First-principles data

According to r2SCAN, an H atom (neighbours Ga at 1.58 Å (which has 4 O); nearest O at 2.30 and 2.60 Å) at interstitial H (charge -1; as H on metal; nearest metals Ga at 1.6 Å, In at 2.7 Å, Ga at 2.7 Å, Ga at 2.9 Å and Zn at 2.9 Å) in underdense amorphous InGaZnO4 of density 5.24 g/cm³ (remark: such values missed their lab check, which had only other elements; a learned potential made the glass; usually not the lowest form at this charge) has a quadrupolar coupling C_Q(²H) of 0.067 MHz and an EFG asymmetry parameter η of 0.10.